Computed values

* LaF3 (0001) surface, reaction La* + 3 F* + 3 Hdmae(g) → La vacancy + La(dmae)3(g) + 3 HF(g) (dmae = 2-dimethylaminoethoxide) at a top La atom (originally bonded to 9 F), 1.33 nm² cell: RPBE//r2SCAN+rVV10 (remark: r2SCAN+rVV10 missed its lab check on which materials etch) energy of the overall reaction per atom removed 4.68 eV
* surface reaction CH2C(C)CH2* → CH2C(C)CH* + H* over η2-CuAl(001) (Al/Cu termination, b < c < a setting): rev-vdW-DF2 (remark: not checked against measurements) reaction energy relative to isolated adsorbed species, without coadsorbate interactions 1.19 eV
* Co in Fm-3m, step along [010] on the (100) surface, unreconstructed, one layer high, from the vicinal (501) surface with terraces 8.7 Å wide, for the Co atom with 6 neighbours within 2.94 Å: PBEsol outward displacement from the bulk position normal to the vicinal surface -0.12 angstrom, average bond length change relative to bulk -3.0 %, occupied d-band center relative to the Fermi level -2.08 eV, magnetic moment on the atom 1.90 Bohr magnetons
* non-crystalline Ru45W30C25, melt-quenched, atoms at rest: r2SCAN + Kubo-Greenwood on PBEsol geometries (remark: this method missed its lab check on glasses; some light atoms bonded to each other; a learned potential made the glass) residual resistivity 146 μΩ·cm
* amorphous Ga-Zn-O with Ga:Zn = 1:1, H atom (neighbours Ga at 1.56 Å (which has 2 O), Ga at 1.96 Å (4 O); nearest O at 2.30 and 2.50 Å) at an O vacancy with one H 2.5 Å away (charge 0; as H on metal; the missing O was bonded to 1 Ga and 2 Zn; the metals nearest to the vacant site are Ga at 1.6 Å, Zn at 1.7 Å, Zn at 2.3 Å, Ga at 3.2 Å and Ga at 3.4 Å): HSE06 on r2SCAN geometries (remark: a learned potential made the glass; this form is never the stable one in HSE06) s-channel spin population in the atom's projector augmented-wave sphere 0.039 electrons
* reaction Al(EtCp)(CH3)2* → Al(CH3)2* + (EtCp)* on Al-terminated NiAl(100): RPBE//rev-vdW-DF2 (remark: no saddle, as the path falls straight to the products; the top lies below the separated reactants or products) highest energy on the proposed pathway, relative to the vapour-phase reactant -1.04 eV
* wurtzite gallium nitride in P6_3mc, #186, defect pair of a phosphorus-for-nitrogen substitution and the fluorine interstitial (P_{N}–F_{i}), net spin 1 μB at charge +2 and 0 μB at charge +1, in a metastable form at charge +1: HSE06 (remark: it has rearranged away from the named sites; one charge is never the lowest (negative U); such energies were too low in their lab check) vertical optical emission energy, conduction band to defect, charge +2 before capture 0.96 eV, vertical photoionization energy for electron emission from charge state +1 2.39 eV, vertical emission energy for radiative hole capture at charge state +1 0.82 eV, E_opt (vertical), hole photoionization to the valence band from charge +2 2.25 eV
* the reactant complex of the gas-phase abstraction Al(CH3CH(CH3)O)(CH3)2 + NH2 → Al(CH3CH(CH2)O)(CH3)2 + NH3, doublet: ωB97M-V//ωB97X-D3(BJ) (remark: not checked against measurements) H(298 K) − ΣH(free reactants, 298 K) -119.5 kJ mol⁻¹
* the reaction SiH2Cl2* → SiH2Cl* + Cl* on Si-terminated IrSi(011) (axes b < a < c) precovered with 5.1 F per nm², 1.57 nm² cell: rev-vdW-DF2 (remark: this method missed its lab check on clean surfaces' barriers; it may split as it lands; only an estimate, as no saddle converged) E_a from the adsorbed reactant 0.72 eV
* elementary step SiOCH(CH3)2* → CH3CH(CH3)O* + Si* over the Ti5Si3(0001) facet terminated by both silicon and titanium: rev-vdW-DF2 (remark: not checked against measurements; the program warned about an electronic state) reaction energy relative to isolated adsorbed species, without coadsorbate interactions -1.31 eV
* 5-atom Mg cluster on the Ag(111) surface, unreacted with the surface: r2SCAN+rVV10 (remark: this method missed its lab check) flat-lying to heaped or upright conversion energy 0.44 eV
* Al on Ge's site in free-standing monolayer GeS (puckered): r2SCAN+rVV10 (remark: such values missed their lab check) ε(0/+1) − E_v 0.64 eV, donor ionization energy (0/+1) 1.34 eV, (+1/0) transition level referenced to vacuum -4.70 eV, acceptor ionization energy (-1/0) 1.49 eV, E_c − ε(-1/0) 0.49 eV, (0/-1) transition level referenced to vacuum -3.85 eV
* AbbA BcA stacking configuration of the parallel MgBr2-on-GaSe bilayer, sites lettered from the bottom, anions in capitals, strained to a common lattice: optB86b-vdW (remark: not checked against measurements) energy of the valence band top measured from the vacuum level above -5.810 eV, energy of the conduction band bottom with the top-side vacuum level set to zero -3.968 eV
* second intermediate in the aqueous cleavage of the Si-N bond of SiF3-NHSiF3 (a cluster model of silicon nitride) by HF with H3O⁺, 3 further explicit waters, etchant at 1 mol/L, its parts already together, associative path; at this point: adduct: ωB97M-V/SMD//B3LYP-D4 Wiberg bond index of the Si–N bond to the leaving group 0.41, IAO atomic charge at the Si centre 2.09 e, net atomic charge of the leaving N from IAO population analysis -1.01 e
* HZO in Pc, #7, defect pair of a tantalum-for-hafnium substitution and a zirconium vacancy defect (Ta_{Hf}–v_{Zr}), an ordered alloy, in its lowest form at each charge: r2SCAN (remark: not checked against measurements) V_rel (q = -3, E_F = VBM) 5.9 Å3, V_rel (q = -3, E_F = CBM) -0.4 Å3, strain derivative of the defect formation energy, dE_f/dε, for biaxial tension in the (001) plane, q = -3, E_F at the VBM -41 meV/%, linear coefficient of E_f(ε) for uniaxial stress in the [100] direction, ε > 0 in tension, charge state -3, ε_F at the VBM 53 meV/%
* Ta(NMe2)5 adsorbed on a free monolayer of WS2, coverage 0.72 per nm², intact: r2SCAN+rVV10 shortest non-bonded adsorbate H to surface S distance 2.86 angstrom, largest Δd(Ta-N) on adsorption 0.016 angstrom